Calculated properties

1. Mo1 S3 Se1 W1 (space group P3m1), Fe-on-Mo substitution, site fraction 1/4: PBE+D3(BJ) unit-cell edge length a 3.177 angstrom, cell parameter along the c axis 12.23 angstrom, average of the 6 shortest interatomic distances from the doping site 2.380 angstrom, volumetric strain based on volume per atom -0.529 %
2. Hf1 S2 Se2 Sn1, atomically thin sheet: DFT-PBE unit-cell edge length a 3.724 angstrom, b-axis length 6.605 angstrom, mean nearest-neighbour (NN) spacing 2.590 angstrom, thickness between the outermost atoms 3.085 angstrom, mean interatomic distance between sulfur and its 3 nearest neighbouring atoms 2.602 angstrom
3. N3 Ti2 Zr1 (110) (space group I4/mmm), slab thickness = 6.5 Å: DFT-r2SCAN (remark: doubtful: it includes the strain energy of another functional's geometry) γ_surf 1.4 J/m²
4. manganese phosphorus trisulfide (MnPS₃) (space group C2/m), neutral vacant S site (site 1 of 2), 30-atom simulation cell, with respect to the elemental phases: rev-vdW-DF2 energy of formation 1.2 eV
5. Ge1 Pb4 Si1 (101) (space group P4/mmm), slab thickness = 8.3 Å: DFT-PBE γ_surf 0.3 J/m²
6. Ga1 In2 Te3 (space group P3̄m1), S-on-Te substitution (next to 6 In), site fraction 1/12: DFT-r2SCAN unit-cell edge length a 4.293 angstrom, cell parameter along the c axis 10.53 angstrom, average of the 6 shortest interatomic distances from the doping site 2.959 angstrom, volumetric strain based on volume per atom -2.397 %
7. Y3Sc2InN6 (space group Cm): DFT (LDA) average electron effective mass 0.31 m_e
8. Pb5 Se4 Te1 (space group C2/m): DFT-PBE theoretical lowest direct band-gap energy E_dir 0.360 eV
9. Cd1 Hg1 S4 Zn2 (010) (space group Cm), slab thickness = 9.9 Å: PBE+D3 E_vac − E_CBM 4.2 eV
10. BaSi2 (space group P6/mmm), (11-20) surface, 10.3 Å film: DFT-PBEsol γ_surf 0.5 J/m²
11. Al3 In1 P4 (space group P4̄3m): DFT-PBEsol cell volume per atom 22 A^3/atom
12. Pt1 S2 Se2 Sn1 (space group P2/m), atomically thin sheet, layer count 1: HSE06@PBE ionization potential 6.6 eV